{"compound": "GaAl5P6", "space_group": "Pm", "method": "PBEsol", "mean P-site bond distance (CN = 4) [angstrom]": 2.367}
{"compound": "SnGeBi4Te8", "system": "free-standing 2D crystal", "method": "RPBE", "theoretical lowest direct band-gap energy E_dir [eV]": 0.460}
{"compound": "LiNbO3-type ZnGeO3", "space_group": "R3c", "system": "under biaxial strain of +1% in the (10-10) plane", "method": "PBE", "lattice constant c [angstrom]": 13.41, "mass density [g/cm³]": 6.136, "⟨dNN⟩ [angstrom]": 1.927, "minimum first-shell coordination distance d_min of O [angstrom]": 1.903, "maximum distance from O to its first-shell neighbors [angstrom]": 2.022, "out-of-plane strain ε⊥ for the (10-10) orientation [%]": -0.690}
{"compound": "SnSSe", "system": "free-standing 2D crystal", "method": "PBEsol", "minimum optical phonon frequency ω_min at the Γ point (imaginary modes negative) [1/cm]": 134.5}